DFT results

anatase (TiO2), vanadium dopant on a titanium site, charge -1, spin 1, about C2v symmetry, nucleus: Ti with 6 O at 1.93 to 2.01 Å, 3.0 Å from the atom with the most spin, mean of 2 alike by PBEsol on HSE06 geometries (remark: not checked against measurements) => e²qQ/h of ⁴⁷Ti 2.11 MHz